Simulation summary

Calculations on a neutral vacancy on the Pt sublattice (next to 3 Al, 4 Pt, 3 Sc and 1 Y) in Al$_{2}$Pt$_{4}$ScY (No. 187) (32-atom cell, from the pure elements) with DFT-PBEsol yield an energy of formation of 2.46 eV.
Calculations on F$_{5}$FrMnRb (No. 47) with RS-DDH yield a calculated largest E$_{g}$ near the Fermi energy of 6.799 eV, a calculated electronic gap between occupied and empty levels of 6.799 eV and a highest spin magnetic moment among all atomic sites of 3.764 Bohr magnetons.
As measured, bulk AgLa (Pm-3m) has a band gap of 0 eV (a metal, no gap). With DFT-HSE06, we obtain for a (110)-oriented CsCl-type AgLa surface (13.3 Å film) a calculated band gap E$_{g}$ of 0.00 eV.
Calculations on a neutral Au-on-Sn antisite in Au$_{9}$Ca$_{3}$Sn$_{2}$ (No. 12) (28-atom cell) with SG4 yield a density of states N(E) averaged over approximately E$_{F}$ ± 0.4 eV of 0.360 states/eV per atom.
With EAM (force field), we obtain for Al$_{4}$NiPb$_{4}$Pd$_{3}$ (No. 215) a highest Γ-point phonon frequency of the simulation cell of 180.4 1/cm and a formation energy referenced to the F$\bar{4}$3m phases of NiAlPb and PdAlPb of 1.382 meV per atom.
With revTPSS, we obtain for a freestanding sheet of HgPoSe$_{2}$ (No. 12) (2 layers) an electron affinity (EA) of 4.06 eV.
With DFT-PBEsol, we obtain for a neutral vacancy on the Al sublattice in AlPt$_{5}$ (No. 123) (54-atom cell) a density of states N(E) averaged over approximately E$_{F}$ ± 0.4 eV of 1.030 states/eV per atom.
Calculations on MoTlO4 (Cmmm) with DFT-PBEsol yield a density of states N(E) averaged over approximately E$_{F}$ ± 0.4 eV of 0.262 states/eV per atom, a spin polarisation in the vicinity of the Fermi level of 30.67 % and a highest spin magnetic moment among all atomic sites of 0.664 Bohr magnetons.